Compound & Symmetry & System & Theory & N(E) within ~0.2 eV of EF [states/eV per atom] & Mean Fermi speed [10⁵ m/s] & E_strained − E_unstrained [meV per atom] & Mean biaxial stress (tension positive) [GPa] \\
\hline
VCrB2 & Amm2 & under biaxial strain of +1.5% in the (001) plane & r2SCAN & 0.537 & 3.563 & 7.781 & 9.626 \\